ZrV (P4/nmm) / HSE03 / computed energy gap 0.0 eV
PdAu2Zn2 intermetallic (#166), -1.5% biaxial strain in the (0001) plane / r2SCAN+D3(BJ) / DOS near EF (about ±0.2 eV) 0.202 states/eV per atom / strain energy 5.904 meV per atom / mean in-plane stress σ∥ (positive = tensile) -4.073 GPa
Br5 H2 In1 (#1) / r2SCAN+D3(BJ) / density 3.754 g cm⁻³ / avg. NN distance rNN 1.920 Å / lattice parameter a 5.430 Å / b 6.902 Å / c 7.089 Å / average distance from the Br site to its first coordination shell 2.042 Å
kesterite Cu2ZnSiS4 (I-4) / r2SCAN / density 4.041 g cm⁻³ / avg. NN distance rNN 2.209 Å / lattice parameter a 5.262 Å / c 10.35 Å / average distance from the Si site to its 4 nearest neighbors 2.151 Å; vs experiment: Cu2ZnSiS4 (wurtz-stannite, Pmn21): density 3.968 g/cm³ (300 K, X-ray)
cubic iron(II,III) oxide, at 10 GPa / AM05 / DOS near EF (about ±0.4 eV) 1.259 states/eV per atom / near-EF spin polarization -16.18 %
nitrogen (#15) / rev-vdW-DF2 / lattice parameter a 6.263 Å / b 4.080 Å / c 6.991 Å / density 1.101 g cm⁻³ / avg. NN distance rNN 1.109 Å / cell angle beta (conventional cell) 108.8 °; vs experiment: N2 (solid): density 1.026 g/cm³ (solid nitrogen, cryogenic)
Y2AsTe (R-3m) / HSE06 / DOS near EF (about ±0.2 eV) 0.325 states/eV per atom / ⟨vF⟩ 7.025 10⁵ m/s
TiCoNiAl3 intermetallic (#139) / LDA (remark: doubtful: it includes the strain energy of another functional's geometry) / mixing energy relative to TiNi2Al3 and TiCo2Al3 in the P4/mmm structure 23.62 meV per atom
CdHgZn2Se4 (P-42m) / PBEsol+D3(BJ) / ΔEf -0.4 eV/atom
rubidium rhodium fluoride (Rb3RhF6) (#148) / HSE12 / computed energy gap 5.5 eV
C1 N2 Ti1 W2 (#8) / BEEF-vdW / volume per atom 10 A^3/atom
Cd1 Se1 Sn1 Te1 (#186), on the lattice of SnZnSeTe / HSE06 / computed energy gap 0.7 eV
Ga7 N4 P2 Sb1 (#160) / r2SCAN+rVV10 / volume per atom 16 A^3/atom
rubidium cesium zinc oxide (RbCsZnO2) (#107) / SevenNet-l3i5 (machine-learned potential) / stiffness matrix element C44 9.32 GPa / ν (Hill average) 0.279 / aggregate compressional wave velocity VP 2.932 km s⁻¹ / shear sound speed (polycrystalline) 1.624 km s⁻¹ / Debye temperature from elastic constants 181.3 K
lanthanum yttrium oxide (La3YO8) (#8) / mBJ / effective mass of electrons 3.76 mₑ
CrB-type nickel monoboride / PBEsol+DMFT / maximum long-time d-shell magnetic moment in the paramagnetic phase 0.037 μB / max. instantaneous d moment 1.054 μB / quasiparticle mass enhancement 1/Z 1.168